Crystal, Case, Method, Result
pair of neutral P and Ni atoms in vacuum, lowest electronic state found, scalar-relativistic r2SCAN, energy of the second-lowest electron configuration found relative to the lowest at r = 0.4 Å 0.93 eV; energy of the second-lowest electron configuration found relative to the lowest at r = 0.7 Å 0.33 eV; energy of the second-lowest electron configuration found relative to the lowest at r = 0.8 Å 0.06 eV; energy of the second-lowest electron configuration found relative to the lowest at r = 0.9 Å 0.46 eV; energy of the second-lowest electron configuration found relative to the lowest at r = 1 Å 0.99 eV; energy of the second-lowest electron configuration found relative to the lowest at r = 1.2 Å 0.62 eV
pair of neutral Kr and Ru atoms in vacuum, lowest electronic state found, scalar-relativistic r2SCAN, energy of the second-lowest electron configuration found relative to the lowest at r = 0.3 Å 0.88 eV; energy of the second-lowest electron configuration found relative to the lowest at r = 0.4 Å 0.40 eV; energy of the second-lowest electron configuration found relative to the lowest at r = 1 Å 0.21 eV; energy of the second-lowest electron configuration found relative to the lowest at r = 1.1 Å 0.19 eV; energy of the second-lowest electron configuration found relative to the lowest at r = 1.2 Å 0.95 eV; energy of the second-lowest electron configuration found relative to the lowest at r = 1.4 Å 0.77 eV
pair of neutral Si and Ni atoms in vacuum, lowest electronic state found, scalar-relativistic r2SCAN, energy of the second-lowest electron configuration found relative to the lowest at r = 1.6 Å 0.57 eV; energy of the second-lowest electron configuration found relative to the lowest at r = 1.8 Å 0.67 eV
an isolated pair of neutral Be and Rb atoms, lowest electronic state found, scalar-relativistic r2SCAN, energy of the second-lowest electron configuration found relative to the lowest at r = 2.6 Å 0.10 eV; energy of the second-lowest electron configuration found relative to the lowest at r = 2.8 Å 0.11 eV; energy of the second-lowest electron configuration found relative to the lowest at r = 3 Å 0.29 eV
pair of neutral O and Ge atoms in vacuum, lowest electronic state found, scalar-relativistic r2SCAN, energy of the second-lowest electron configuration found relative to the lowest at r = 0.7 Å 0.63 eV; energy of the second-lowest electron configuration found relative to the lowest at r = 0.8 Å 0.03 eV
an isolated pair of neutral Al and Rh atoms, lowest electronic state found, scalar-relativistic r2SCAN, energy of the second-lowest electron configuration found relative to the lowest at r = 0.25 Å 0.94 eV; energy of the second-lowest electron configuration found relative to the lowest at r = 0.3 Å 0.75 eV; energy of the second-lowest electron configuration found relative to the lowest at r = 0.35 Å 0.62 eV; energy of the second-lowest electron configuration found relative to the lowest at r = 0.4 Å 0.19 eV; energy of the second-lowest electron configuration found relative to the lowest at r = 0.45 Å 0.01 eV; energy of the second-lowest electron configuration found relative to the lowest at r = 0.5 Å 0.48 eV
pair of neutral Rh and Tl atoms in vacuum, lowest electronic state found, scalar-relativistic r2SCAN, energy of the second-lowest electron configuration found relative to the lowest at r = 2.2 Å 0.09 eV; energy of the second-lowest electron configuration found relative to the lowest at r = 2.4 Å 0.23 eV
an isolated pair of neutral P and Hg atoms, lowest electronic state found, scalar-relativistic r2SCAN, energy of the second-lowest electron configuration found relative to the lowest at r = 0.5 Å 0.65 eV; energy of the second-lowest electron configuration found relative to the lowest at r = 0.6 Å 0.53 eV; energy of the second-lowest electron configuration found relative to the lowest at r = 0.9 Å 0.42 eV; energy of the second-lowest electron configuration found relative to the lowest at r = 1 Å 0.90 eV; energy of the second-lowest electron configuration found relative to the lowest at r = 1.8 Å 0.78 eV; energy of the second-lowest electron configuration found relative to the lowest at r = 2 Å 0.28 eV
pair of neutral O and Pt atoms in vacuum, lowest electronic state found, scalar-relativistic r2SCAN, energy of the second-lowest electron configuration found relative to the lowest at r = 0.35 Å 0.40 eV; energy of the second-lowest electron configuration found relative to the lowest at r = 0.4 Å 0.84 eV; energy of the second-lowest electron configuration found relative to the lowest at r = 0.45 Å 0.58 eV; energy of the second-lowest electron configuration found relative to the lowest at r = 0.5 Å 0.02 eV; energy of the second-lowest electron configuration found relative to the lowest at r = 0.8 Å 0.95 eV; energy of the second-lowest electron configuration found relative to the lowest at r = 0.9 Å 0.88 eV
an isolated pair of neutral Tc and Cs atoms, lowest electronic state found, scalar-relativistic r2SCAN, energy of the second-lowest electron configuration found relative to the lowest at r = 2.6 Å 0.04 eV
pair of neutral Ru and Sn atoms in vacuum, lowest electronic state found, scalar-relativistic r2SCAN, energy of the second-lowest electron configuration found relative to the lowest at r = 2 Å 0.36 eV; energy of the second-lowest electron configuration found relative to the lowest at r = 2.2 Å 0.64 eV
pair of neutral Ge and Re atoms in vacuum, lowest electronic state found, scalar-relativistic r2SCAN, energy of the second-lowest electron configuration found relative to the lowest at r = 0.35 Å 0.42 eV; energy of the second-lowest electron configuration found relative to the lowest at r = 0.4 Å 0.09 eV; energy of the second-lowest electron configuration found relative to the lowest at r = 0.45 Å 0.27 eV; energy of the second-lowest electron configuration found relative to the lowest at r = 0.5 Å 0.98 eV; energy of the second-lowest electron configuration found relative to the lowest at r = 1.2 Å 0.29 eV; energy of the second-lowest electron configuration found relative to the lowest at r = 1.3 Å 0.04 eV
pair of neutral Ag and Sn atoms in vacuum, lowest electronic state found, scalar-relativistic r2SCAN, energy of the second-lowest electron configuration found relative to the lowest at r = 0.35 Å 0.31 eV; energy of the second-lowest electron configuration found relative to the lowest at r = 0.4 Å 0.49 eV; energy of the second-lowest electron configuration found relative to the lowest at r = 0.45 Å 0.63 eV; energy of the second-lowest electron configuration found relative to the lowest at r = 0.5 Å 0.13 eV; energy of the second-lowest electron configuration found relative to the lowest at r = 0.7 Å 0.89 eV; energy of the second-lowest electron configuration found relative to the lowest at r = 1 Å 0.35 eV
pair of neutral Xe and Os atoms in vacuum, lowest electronic state found, scalar-relativistic r2SCAN, energy of the second-lowest electron configuration found relative to the lowest at r = 2.6 Å 0.12 eV; energy of the second-lowest electron configuration found relative to the lowest at r = 2.8 Å 0.14 eV; energy of the second-lowest electron configuration found relative to the lowest at r = 3 Å 0.16 eV; energy of the second-lowest electron configuration found relative to the lowest at r = 3.25 Å 0.18 eV
pair of neutral As and Pt atoms in vacuum, lowest electronic state found, scalar-relativistic r2SCAN, energy of the second-lowest electron configuration found relative to the lowest at r = 0.4 Å 0.63 eV; energy of the second-lowest electron configuration found relative to the lowest at r = 1 Å 0.75 eV; energy of the second-lowest electron configuration found relative to the lowest at r = 1.1 Å 0.57 eV; energy of the second-lowest electron configuration found relative to the lowest at r = 1.2 Å 0.42 eV; energy of the second-lowest electron configuration found relative to the lowest at r = 1.3 Å 0.99 eV
isolated neutral Rh–Rh atom pair, lowest electronic state found, scalar-relativistic r2SCAN, energy of the second-lowest electron configuration found relative to the lowest at r = 0.35 Å 0.22 eV; energy of the second-lowest electron configuration found relative to the lowest at r = 0.45 Å 0.78 eV; energy of the second-lowest electron configuration found relative to the lowest at r = 0.5 Å 0.55 eV; energy of the second-lowest electron configuration found relative to the lowest at r = 0.6 Å 0.15 eV; energy of the second-lowest electron configuration found relative to the lowest at r = 0.7 Å 0.72 eV; energy of the second-lowest electron configuration found relative to the lowest at r = 0.8 Å 0.51 eV